Calculated properties

Within rev-vdW-DF2, BH3 adsorbed on Ru(0001)-(2×2)-O with 0.25 ML O in hcp hollows (adsorbed without dissociation, 0.99/nm²) (remark: not checked against measurements; counts from the monomer, though the vapour can be largely dimers; at best metastable, as a reacted form is lower in r2SCAN+rVV10) is found to have an adsorption energy (negative if bound) of -2.20 eV.

Within ωB97M-V//r2SCAN+rVV10, SiMe3(NMe2) adsorbed on Si(100)-(2×1), with one NH2 and one H on each dimer, and every NH2 on the same side of the row (adsorbed without dissociation, 0.85/nm²) (remark: not checked against measurements) is found to have an adsorption energy (negative if bound) of -0.61 eV.

As(OEt)3 adsorbed on α-cristobalite SiO2(101) with 4.9 single silanols per nm² (coverage 0.61 per nm², intact) was studied in rev-vdW-DF2//r2SCAN+rVV10 (remark: the same calculation in r2SCAN+rVV10 missed its lab check), where its adsorption energy (negative if bound) equals -1.06 eV.

Within ωB97M-V//r2SCAN+rVV10, SiH2 adsorbed on fluorinated α-Al2O3(0001), with 15.3 bridging F per nm² (coverage 0.73 per nm², intact) (remark: not checked against measurements; at best metastable, as a reacted form is lower in r2SCAN+rVV10) is found to have an adsorption energy (negative if bound) of -0.30 eV.